LAK on r2SCAN geometries gives an In atom (bonded to 5 O at 2.03 to 2.38 Å) in low-density amorphous InGaZnO4 (4.75 g/cm³) (pristine, quenched model 4) (remark: such values missed their lab check, which had only other elements; a learned potential made the glass) a C_Q (e²qQ/h) of ¹¹⁵In of 230 MHz. HSE06-D3(BJ)//r2SCAN+rVV10 gives the reaction O-H* + WCl5 → O-WCl4* + HCl at a full inhibitor layer of (dimethylamino)trimethylsilane (bound by SiMe3(NMe2) + H* → SiC3H9* + C2H7N; 2.8 per nm²), less one molecule per cell, on amorphous SiO2 with 4.1 OH per nm² (1.45 nm² cell) (remark: not checked against measurements; one patch of a glass that a learned potential made; the slab has a lower form) an E(adsorbed products) − E(separated reactants) of -0.56 eV and an energy of the separated products relative to the separated reactants of -0.04 eV. r2SCAN on r2SCAN+rVV10 geometries predicts that an O atom (bonded to C and Si; one of 2 alike) of intact adsorbed Si(OEt)4 on Ru(0001), with a quarter layer of O in hcp hollows (2×2) (coverage 0.99 per nm²) (remark: the hole is probably overscreened in this small cell) has a QTAIM charge of O in the presence of the core hole, including the hole's charge of -0.80 e and an adsorbate's uptake of Bader electrons in response to core ionisation (overstates the charge transfer) of 0.31.